First-principles data

MACE-MPA-0+D3(BJ) (machine-learned potential) predicts that a neutral interstitial H atom in BaSb2O6 [P-31m] (27-atom cell, μi = μi(pure element)) has a formation enthalpy of -0.1 eV.
rev-vdW-DF2 gives Ge2NCl [Pmn2_1] a hole eff. mass (directional harmonic avg.) of 0.785 m_0.
LDA gives a Ga substitutional on In (site 1 of 2) in rhombohedral InSe (1 in every 14 substituted) a theoretical E_LUMO − E_HOMO of 0.182 eV.
r2SCAN predicts that the (010) surface of In2GaAl3P3As3 [Cm] (18.2 Å film) has an electron affinity of 4.0 eV.
HSE06+D3(BJ) predicts that a (010) slab of SnGeN2 [Ima2] (11.5 Å thick film) has a theoretical minimum direct band gap of 1.687 eV.
PBE predicts that the (11-20) surface of In3Al2PAs4 [R3m] (8.4 Å film) has an electron affinity of 4.0 eV.
PBE gives a (100) slab of NbWCr2N2 [P4/nmm] (9.0 Å thick film) (remark: doubtful) a work function Φ of 4.2 eV.
PBEsol predicts that HfZrO4 [I-4m2] has a mean clamped-ion dielectric constant of 4.308, a direction-averaged n(0) of 2.075 and a birefringence (ne − no) of -0.035.
As measured, InN (P63mc) has a density of 6.88 g/cm³. PBE gives rock-salt InN [Fm-3m] an a of 4.697 Å, a ρ of 8.259 g/cm³, a mean NN distance of 2.348 Å and a minimum nearest-neighbour distance of 2.348 Å.
PBEsol gives SnGeO4 [P21/c] a V/N of 11 A^3/atom.
LDA predicts that BeGeAs2 [R3m] has an electronic density of states near the Fermi level (within about 0.2 eV) of 0.060 states/eV per atom.
PBEsol gives a Cl substitutional on O (next to 1 Fe and 1 Nb) in Ba2FeNbO6 [P4/mmm] (16.7% Cl substitution) (remark: not the ground state) an electronic density of states near the Fermi level (within about 0.4 eV) of 0.252 states/eV per atom, a degree of spin polarisation around EF of -57.97 %, a net spin magnetization integrated over the cell of 3.397 μ_B and a max. atomic spin moment ms of 3.085 μ_B.